Relaxed structures from a DFT study of an O vacancy near the interface of amorphous ZrO2 on amorphous Al2O3

They can include metastable forms and reference structures, such as a clean host or a free molecule. Learned potentials proposed many of the starting structures, and made any amorphous part.

A periodic cell (Al104O315Zr80), relaxed in HSE06:
499
Lattice="11 11 0 -11 11 0 0 0 23.5601" pbc="T T T"
Al 3.28 7.128 0.079
Al 3.279 18.13 0.086
O 0.699 4.504 0.155
Zr 0.019 6.549 0.171
O 0.701 15.502 0.156
Zr 0.02 17.547 0.172
Zr 1.1 9.46 0.395
Zr -6.385 13.234 0.429
Zr 4.614 13.233 0.435
Zr 1.1 20.46 0.392
O -1.402 3.079 0.523
O 3.731 5.403 0.548
O -3.883 7.251 0.496
O 7.123 7.251 0.483
O -1.397 14.074 0.523
O -8.715 11.147 0.585
O 2.287 11.145 0.588
O 3.73 16.406 0.556
Zr -2.886 12.789 0.809
Zr 8.11 12.794 0.81
Zr -6.528 9.976 1.042
Zr 4.469 9.973 1.039
O -0.905 8.269 1.068
Zr -2.953 8.894 1.057
Zr 8.047 8.891 1.053
O -0.905 19.269 1.064
O 1.661 7.553 1.254
O 1.655 18.555 1.26
O -6.63 7.754 1.429
O 4.371 7.75 1.422
O -2.437 10.939 1.419
O 8.558 10.943 1.419
O -3.589 4.984 1.603
O -3.585 15.982 1.599
O 0.847 1.943 1.681
O -4.696 9.788 1.733
O 6.304 9.786 1.724
O 0.851 12.941 1.687
Zr -5.673 5.762 1.907
Zr 5.329 5.753 1.897
O -6.651 12.053 1.992
O 4.344 12.054 1.999
O -6.014 14.647 2.007
O 4.983 14.653 2.011
O -0.78 5.846 2.115
O -0.779 16.844 2.113
Zr -0.008 3.81 2.176
Zr -0.007 14.808 2.175
O 0.748 9.802 2.387
O 0.745 20.806 2.384
O -4.037 12.622 2.594
O 6.954 12.627 2.595
O 3.311 9.85 2.685
O -7.691 9.855 2.683
Zr -8.939 11.577 2.767
Zr 2.067 11.575 2.772
O 1.585 4.307 3.116
Zr -0.349 8.037 3.078
O -2.51 8.94 3.115
O 8.492 8.942 3.107
O 1.581 15.316 3.12
Zr -0.346 19.041 3.072
Zr 2.981 7.903 3.224
Zr 2.985 18.916 3.242
Zr -2.729 5.341 3.404
O 3.929 6.108 3.368
O -4.348 6.695 3.383
O 6.654 6.696 3.367
Zr -3.582 10.776 3.385
Zr 7.416 10.777 3.373
Zr -2.727 16.337 3.403
O 3.928 17.121 3.381
O -1.532 3.588 3.568
Zr -5.832 13.369 3.602
Zr 5.16 13.382 3.608
O -1.529 14.583 3.567
O 1.27 7.062 3.877
O 1.273 18.069 3.889
O -7.716 12.566 4.115
O 3.273 12.59 4.114
O -4.054 14.932 4.218
O 6.946 14.943 4.229
O -1.981 11.675 4.26
O 9.008 11.688 4.254
O -1.608 6.949 4.395
O -1.604 17.953 4.387
O -4.891 9.617 4.482
O 6.104 9.616 4.463
O -10.034 11.719 4.469
O 0.976 11.707 4.483
Zr 2.668 4.977 4.623
Zr 2.657 15.989 4.627
O -6.59 14.893 4.702
O 4.406 14.915 4.705
Zr -3.53 7.959 4.886
Zr 7.471 7.955 4.869
O -0.066 8.942 4.967
Zr -2.659 13.486 5.026
Zr 8.333 13.495 5.027
O -0.071 19.952 4.961
O -7.506 8.414 5.115
O 3.488 8.391 5.101
O -4.554 12.499 5.175
O 6.431 12.515 5.181
Zr 10.396 10.812 5.544
Zr -0.593 10.799 5.557
O 1.827 3.395 5.674
O -3.485 6 5.729
O -2.446 9.557 5.722
O 8.543 9.563 5.702
O 1.828 14.404 5.679
O -3.477 16.994 5.703
Zr -8.681 12.399 5.968
Zr 2.315 12.401 5.975
Zr -5.154 15.742 5.981
Zr 5.83 15.761 5.996
Zr -0.111 7.154 6.106
Zr 4.78 9.46 6.124
Zr -0.107 18.163 6.097
O 1.598 5.928 6.154
Zr -6.214 9.47 6.157
O 1.601 16.945 6.167
O -0.984 1.935 6.277
O -0.788 5.171 6.308
O -6.869 11.43 6.325
O 4.133 11.42 6.282
O -0.978 12.932 6.275
O -0.787 16.183 6.301
O 4.156 5.894 6.419
O 4.158 16.912 6.466
O 6.493 8.338 6.639
O -3.255 3.483 6.7
O -4.501 8.347 6.659
O -3.266 14.491 6.685
O -9.736 10.872 6.784
O 1.286 10.868 6.806
Zr 0.75 4.133 7.231
O -6.102 14.28 7.205
O 4.882 14.277 7.196
Zr 0.748 15.145 7.231
Zr -5.238 12.436 7.45
Zr 5.735 12.428 7.417
Zr -2.491 5.249 7.536
O 1.122 8.097 7.454
Zr -2.488 16.251 7.532
O 1.115 19.11 7.456
Zr 2.896 6.891 7.638
Zr -3.182 9.724 7.594
Zr 7.804 9.719 7.574
O -1.057 10.463 7.619
O 9.911 10.471 7.608
O -3.195 11.825 7.643
O 7.771 11.821 7.627
O -1.576 7.281 7.674
Zr 2.883 17.915 7.683
O -1.579 18.291 7.672
O 1.585 2.324 7.925
O 3.772 8.735 7.922
O -5.171 10.385 7.933
O 5.814 10.373 7.91
O 1.544 13.335 7.926
O -4.562 5.287 7.979
O -7.218 8.749 7.959
O -4.56 16.312 7.961
Zr -1.45 1.62 8.252
Zr -1.394 12.604 8.256
O -0.969 3.73 8.43
O -0.98 14.74 8.421
O 1.534 5.486 8.54
Zr 0.775 9.863 8.495
O 1.562 16.468 8.545
Zr 0.74 20.886 8.468
O -6.976 12.027 8.937
O 3.941 12.011 8.86
Zr 5.111 15.229 9.032
Zr -5.873 15.251 9.031
O -4.807 13.439 9.222
O 6.144 13.409 9.218
O 4.059 6.066 9.387
O 4.103 17.07 9.444
O -0.003 0.746 9.526
O 8.309 9.232 9.477
O -2.628 9.252 9.484
Zr 4.318 10.046 9.488
Zr -6.673 10.059 9.543
O 0.06 11.725 9.538
O -2.387 5.579 9.564
O -2.391 16.584 9.563
O 3.239 3.652 9.753
O -8.797 10.44 9.798
Zr -8.729 12.793 9.788
Zr 2.278 12.801 9.78
O 3.221 14.658 9.765
Zr -1.525 7.439 9.924
O 2.25 10.341 9.893
Zr -1.54 18.447 9.924
O 0.066 8.697 10.044
O 0.045 19.727 10.048
O -2.06 2.186 10.116
O -2.003 13.168 10.116
O -5.226 8.526 10.176
O 5.676 8.556 10.268
O 2.291 18.417 10.293
O 2.354 7.438 10.39
Zr 2.165 5.335 10.467
Zr 2.151 16.352 10.485
Zr -1.382 4.064 10.62
Zr -1.382 15.063 10.621
O 0.853 3.745 10.655
O -5.161 10.968 10.707
O 5.805 10.972 10.692
O 0.834 14.761 10.653
O -0.359 6.074 11.107
Zr -6.519 7.296 11.089
Zr 4.439 7.253 11.102
Zr -5.399 12.909 11.093
Zr 5.639 12.907 11.12
O -5.387 15.061 11.061
O 5.619 15.058 11.061
O -0.37 17.085 11.102
Zr -3.704 9.629 11.195
Zr 7.266 9.634 11.208
O -7.338 9.133 11.447
Zr -0.801 0.863 11.462
Zr -0.78 11.864 11.473
O -7.304 12.637 11.472
O 3.727 12.637 11.456
O -2.541 7.865 11.599
Zr 1.57 8.939 11.589
O -2.549 18.881 11.603
Zr 1.56 19.954 11.573
O 1.292 1.451 11.748
O 1.315 12.467 11.745
O -2.748 11.334 11.919
O 8.225 11.339 11.922
O -2.74 4.477 12.134
O -2.743 15.466 12.132
O -0.818 2.738 12.24
O 3.238 5.851 12.217
O -4.822 6.582 12.196
O 6.186 6.576 12.222
O 3.259 16.934 12.2
Al -4.457 4.854 12.27
O -0.032 10.132 12.305
O -0.804 13.744 12.261
Al -4.463 15.852 12.273
O -0.038 21.124 12.295
Al 0.885 3.188 12.375
Al 0.898 14.197 12.37
Al -0.215 6.281 12.88
Al -8.269 12.231 12.924
Al 2.753 12.239 12.91
O -4.53 13.097 12.911
O 6.482 13.114 12.942
Al -0.217 17.289 12.872
O 1.146 7.447 13.046
O 1.142 18.471 13.013
Al -3.438 7.361 13.12
Al -3.442 18.359 13.122
O 0.654 4.774 13.245
O -4.026 9.111 13.16
O 6.968 9.117 13.169
O 0.695 15.801 13.222
O -8.89 10.484 13.412
O 2.145 10.472 13.374
Al -2.885 12.341 13.5
Al 8.119 12.35 13.512
O 2.197 2.891 13.565
O 2.221 13.908 13.552
O -1.889 6.328 13.692
O -1.885 17.321 13.686
Al 2.758 6.582 13.802
O -6.76 11.655 13.832
O 4.251 11.663 13.836
O -1.175 11.758 13.849
O 9.828 11.764 13.842
Al 2.763 17.596 13.812
O -4.366 4.654 14.032
O -4.371 15.629 14.036
Al -2.582 4.572 14.129
O -7.445 8.202 14.143
O 3.593 8.192 14.087
Al -10.681 10.684 14.066
Al 0.326 10.682 14.059
Al -2.587 15.563 14.127
O -2.344 2.839 14.441
Al -7.42 10.028 14.437
Al 3.593 10.023 14.425
Al -5.373 12.538 14.392
Al 5.633 12.543 14.418
O -2.353 13.829 14.439
O 4.395 5.878 14.669
O -3.969 11.468 14.701
O 7.039 11.472 14.713
O 4.395 16.891 14.66
Al -4.141 9.696 14.833
Al 6.858 9.701 14.842
Al 1.523 15.079 14.849
Al 1.51 4.074 14.857
O -4.218 7.341 14.906
O 6.79 7.336 14.907
O 0.838 1.189 15.107
Al -0.785 2.124 15.1
O 0.854 12.192 15.077
Al -0.784 13.123 15.083
Al 4.924 7.543 15.176
Al -6.088 7.558 15.189
O 1.96 5.815 15.255
Al -5.586 15.627 15.299
Al 5.42 15.647 15.297
O 1.96 16.822 15.254
O -5.814 9.506 15.432
O 5.184 9.506 15.428
O -0.185 9.644 15.395
O -0.198 20.642 15.397
O -0.179 3.824 15.518
O -5.773 13.83 15.546
O 5.229 13.856 15.54
O -0.176 14.83 15.489
O -2.773 9.185 15.829
O 8.222 9.184 15.839
O 3.038 10.767 15.948
O -2.579 5.214 15.972
O -7.946 10.788 15.962
O -2.576 16.21 15.969
Al -2.8 7.315 16.088
Al -2.8 18.313 16.091
O 2.379 3.178 16.182
Al -8.822 12.326 16.237
Al 2.182 12.319 16.226
O 2.378 14.174 16.176
O -1.027 7.084 16.39
O -1.028 18.083 16.389
Al -1.68 10.423 16.54
Al 9.312 10.422 16.548
O -1.383 12.222 16.492
O 9.597 12.22 16.494
Al -0.778 5.184 16.62
Al -0.775 16.18 16.612
Al 0.05 8.459 16.684
Al 0.046 19.46 16.688
O 4.342 7.389 16.843
O -6.669 7.376 16.852
Al 2.226 6.232 16.994
Al 2.232 17.236 16.996
O -5.156 15.883 17.059
O 5.841 15.893 17.061
Al -6.659 10.31 17.18
Al 4.342 10.305 17.163
O 1.617 7.909 17.339
Al -5.514 13.426 17.319
Al 5.481 13.438 17.309
O 1.612 18.91 17.344
O -5.731 11.755 17.434
O 5.253 11.768 17.359
Al -3.373 4.663 17.51
O -3.767 13.847 17.529
O 7.226 13.855 17.532
Al -3.369 15.652 17.504
O 0.693 16.492 17.544
O 0.691 5.495 17.551
O -3.647 7.156 17.677
Al -2.509 12.654 17.745
O -3.645 18.159 17.68
O -0.65 9.706 17.812
O -2.984 10.973 17.813
O 8.01 10.972 17.823
Al 8.477 12.654 17.75
O -0.653 20.707 17.817
O -8.549 12.533 17.946
O 2.449 12.528 17.937
Al 2.513 3.375 17.973
Al -5.386 7.631 18.002
Al 5.617 7.641 18
Al 2.51 14.37 17.968
O -1.445 4.37 18.118
O 3.171 5.177 18.068
O -1.441 15.359 18.109
O 3.168 16.171 18.068
O -5.456 9.358 18.196
O 5.551 9.371 18.197
O -8.032 10.061 18.399
O 2.975 10.06 18.394
Al 4.881 4.986 18.625
O -6.619 14.168 18.583
O 4.381 14.165 18.581
Al 4.876 15.984 18.628
Al 2.124 8.648 18.877
Al -4.103 10.225 18.905
Al 6.91 10.211 18.922
Al 2.12 19.648 18.882
O 1.14 3.539 19.148
O 1.14 14.536 19.144
Al 0.117 5.04 19.231
Al 0.12 16.039 19.226
O -3.409 16.103 19.246
O -1.91 2.055 19.322
O -3.414 5.11 19.253
O -1.903 13.048 19.322
O -5.709 6.585 19.357
O 5.297 6.588 19.353
Al -0.325 10.371 19.425
Al 2.658 11.494 19.445
Al -0.325 21.372 19.429
Al -3.004 6.944 19.459
Al -8.341 11.495 19.451
Al -3.003 17.933 19.458
O -1.275 6.827 19.673
O -3.342 8.832 19.704
O 7.667 8.821 19.714
O -1.272 17.814 19.669
Al -2.22 3.83 19.778
O 0.661 8.971 19.835
O -10.164 11.624 19.761
O 0.835 11.623 19.757
Al -2.215 14.824 19.774
O 0.655 19.969 19.839
O 1.109 6.223 20.177
O 3.024 7.912 20.175
O 1.112 17.22 20.176
O 3.021 18.913 20.18
O -4.326 11.409 20.28
O 6.671 11.411 20.279
Al 0.975 2.301 20.401
Al 0.973 13.3 20.399
O -5.689 15.434 20.448
O -8.273 12.992 20.471
O 2.726 12.992 20.465
O 5.307 15.433 20.45
Al -0.004 7.537 20.608
O -1.571 10.783 20.575
O 9.425 10.789 20.573
Al -7.051 14.212 20.579
Al 3.946 14.211 20.583
Al -0.005 18.53 20.607
O -0.777 4.217 20.748
Al -2.769 12.271 20.715
Al 8.227 12.276 20.716
O -0.772 15.21 20.745
O -7.28 10.623 20.762
O 3.721 10.623 20.76
Al 2.674 6.301 21.014
O -3.204 14.029 21.049
Al 2.675 17.301 21.018
O 7.793 14.033 21.052
Al -5.306 6.076 21.174
Al 5.693 6.072 21.174
O -3.759 6.951 21.172
O -3.755 17.939 21.173
O 2.958 4.518 21.354
Al -3.775 8.685 21.409
Al 7.226 8.673 21.418
Al -7.061 8.871 21.392
Al 3.94 8.871 21.388
Al -5.757 11.274 21.444
Al 5.241 11.275 21.445
O 2.956 15.517 21.359
O -5.966 13.221 21.601
O 5.032 13.22 21.602
O -5.361 9.357 21.697
O 5.641 9.354 21.694
Al -4.654 14.454 21.846
Al 6.342 14.457 21.848
O -6.701 6.945 21.941
O 4.3 6.945 21.938
O 0.425 2.403 22.111
O 0.429 13.4 22.111
O 0.04 8.043 22.313
Al -1.503 10.626 22.324
Al 9.494 10.631 22.323
O 0.038 19.036 22.311
O -2.564 12.011 22.491
O 8.432 12.013 22.492
Al -0.682 3.844 22.563
O -4.64 5.065 22.591
O -2.626 9.293 22.601
O 8.376 9.294 22.6
Al -0.679 14.841 22.562
O -4.642 16.061 22.594
O 1.93 6.339 22.668
O 1.931 17.34 22.672
O -1.607 5.488 22.961
O -1.605 16.482 22.957
Al 2.467 4.54 23.122
O -7.901 8.925 23.057
O 3.1 8.925 23.053
O 0.027 10.937 23.09
Al 2.469 15.541 23.127
O 0.025 21.936 23.086
O -5.943 11.344 23.223
O 5.056 11.344 23.224
Al 1.243 1.536 23.51
O 2.742 2.771 23.453
Al -3.279 5.693 23.527
Al 1.243 12.534 23.513
O -4.448 13.687 23.508
O 6.548 13.692 23.51
O 2.744 13.771 23.456
Al -3.275 16.688 23.523
